DFT results

With HSE06 on r2SCAN geometries, we obtain for In_Si at a 60-degree perfect dislocation in silicon (Fd$\bar{3}$m, cubic) (Burgers vector 1/2⟨110⟩, line along ⟨110⟩, glide plane (111), core structure: glide set, with a 5/7 ring and its core atoms paired along the line, one defect per 15.4 Å of line) (remark: the same calculation in r2SCAN missed its lab check) a binding energy to the dislocation (positive = attractive) at a Fermi level 0.23 eV above the VBM of 1.24 eV and a binding energy to the dislocation (positive = attractive) at a Fermi level 0.73 eV above the VBM of 1.24 eV. With dielectric-dependent r2SCAN hybrid on r2SCAN geometries, we obtain for V_C at the a-type TED in silicon carbide (P6$_3$mc, hexagonal) (4H polytype, Burgers vector 1/3⟨11-20⟩, line along [0001], glide plane (1-100), lowest core structure found, one defect per 10.1 Å of line) (remark: the same calculation in r2SCAN missed its lab check in Si; may not be converged with the cell's size; a better reconstructed core would probably bind less) a defect–dislocation interaction energy at E$_F$ = E$_g$/2 above the VBM, attraction counted as positive, charge 0 at the core and +2 in bulk of 5.31 eV.